First-principles data

clean (110) surface of molybdenum, reaction MoO2Cl2 → MoO2Cl* + Cl* at a full inhibitor layer of trichloro(propyl)silane (bound by Si(nPr)Cl3 → SiC3H7* + 3 Cl*; 2.0 per nm²), less one molecule per cell,, 1.54 nm² cell, gas at 10 Pa; transition-state theory on optB88-vdW//r2SCAN+rVV10 (remark: not checked against measurements; an unconfirmed saddle; the inhibitors move aside, over an unknown barrier; the reference layer relaxed to a lower form; with estimated vibrations); Arrhenius activation energy for reaction from the adsorbed state (400 °C): 0.08 eV; log10(k/s⁻¹) from the adsorbed state at 400 °C: 12.6; common logarithm of the rate coefficient for the reverse process (per second) at 400 °C: 10.5; log10 of the site-normalized forward reaction rate in s⁻¹ at 400 °C, treating the reaction as irreversible: 4.2
non-crystalline SiO2 with 4.1 surface OH groups per square nanometer, reaction O-H* + BuCN → O-(BuCN·H)* (BuCN = pentanenitrile), 1.45 nm² cell, gas at 10 Pa; transition-state theory on ωB97M-V//r2SCAN+rVV10 (remark: r2SCAN+rVV10 missed its lab check on sticking probabilities; a lower path may exist; one patch of a glass that a learned potential made; the slab has a lower form); Arrhenius activation energy for reaction from the adsorbed state (250 °C): 2.03 eV; log10(k/s⁻¹) from the adsorbed state at 250 °C: -6.8; common logarithm of the rate coefficient for the reverse process (per second) at 250 °C: 2.5; log10 of the site-normalized forward reaction rate in s⁻¹ at 250 °C, treating the reaction as irreversible: -9.6